initially bare MgO(100), then modified (O replaced by 2 F: 8.5 per nm²), recoil ejection of MgF from the surface, kick along the outward normal to the group MgF as a whole with ligands that it shared with its neighbours, which has 3 Mg-F, 1 Mg-O and 1 F-Mg bonds to the surface and whose Mg is outermost, 1.41 nm² cell at 0 K by r2SCAN → mean length of its Mg–F bonds with the surface prior to the kick 2.03 Å, initial length of the Mg–O bond to the surface 2.04 Å, initial length of the F–Mg bond to the surface 1.90 Å, intragroup Mg-F bond length before the kick 1.89 Å, Q_Bader(group) before recoil 0.86 e, Bader partial charge on the recoil magnesium atom before it is kicked 1.71 e